r²SCAN gives Va_Te^{0} (next to 1 Cd and 3 Zn) in ordered Mg0.5Cd0.25Zn0.25Te (No. 160) (32-atom cell, from the pure elements) a defect formation energy of 3.04 eV.

GGA-PBEsol predicts that Va_Sc^{0} in ScIrAu2 (No. 123) (32-atom cell, from the pure elements) has a defect formation energy of 4.32 eV.

SevenNet-0 (machine-learned potential) predicts that Va_Ta^{0} in Ta2WCo9 (No. 123) (48-atom cell, from the pure elements) has a defect formation energy of 2.70 eV.

LDA gives S_Ga^{0} (next to 1 In and 3 S) in ordered In0.75Ga0.25Se0.875S0.125 (No. 156) (48-atom cell, from the pure elements) (remark: doubtful: it includes the strain energy of another functional's geometry) a defect formation energy of 1.47 eV.

r2SCAN+D4 predicts that a neutral Zn-on-Te antisite (site 1 of 2) in Zn7S5Te2 (Cm) (28-atom cell, from the pure elements) has a defect formation energy of 3.67 eV.

r²SCAN gives Va_Te^{0} in Hf2BTe (No. 166) (28-atom cell, from the pure elements) a defect formation energy of 2.52 eV.

r2SCAN+SOC predicts that Va_N^{0} in BaPdN (No. 131) (24-atom cell, from the pure elements) (remark: doubtful: it includes the strain energy of another functional's geometry) has a defect formation energy of 1.68 eV.

GGA-PBEsol gives Va_Br^{0} (next to 1 In and 5 K) in K3InBr4 (No. 139) (32-atom cell, from the pure elements) a defect formation energy of 3.82 eV.